{"formula": "As replacing Si at the (011) twin boundary in C54-phase TiSi2", "case": "1 solute atom per 1.13 nm², axes chosen with a < b < c", "xc": "DFT (PBEsol)", "remark": "not checked against measurements", "energy change on moving the solute from a substitutional site in bulk TiSi2 to the most stable segregation site [eV]": -0.01}